Compound & Space group & Case & Functional & Remark & Energy measured from that of the P3m1 ordering with an unlike-pair fraction of 33% [meV per atom] \\
\hline
hexagonal AlGa2N3 & P63mc, no. 186 & - & r2SCAN+rVV10 & doubtful: it includes the strain energy of another functional's geometry & 0.080 \\
MgZn2O3 & P3m1 & P3m1 order with 17% unlike pairs & LAK & doubtful: it includes the strain energy of another functional's geometry & 1.077 \\
trigonal ordered Mg0.5Zn0.5O & P3m1, no. 156 & ordered P3m1 structure with 17% unlike-atom pairs & LAK & doubtful: it includes the strain energy of another functional's geometry & 1.380 \\
trigonal ordered Ga0.5Al0.5N & P3m1, no. 156 & ordered P3m1 structure with 17% unlike-atom pairs & DFT (LDA) & - & -0.269 \\
GaAlAs2 & P3m1 & P3m1 order with 17% unlike pairs & PW91 & doubtful: it includes the strain energy of another functional's geometry & -0.890 \\
Cd3SeTe2 & P63mc & - & bond-order (force field) & - & 0.000 \\
YLuO3 & P3m1 & P3m1 order with 50% unlike pairs & vdW-DF-cx & doubtful: it includes the strain energy of another functional's geometry & -1.424 \\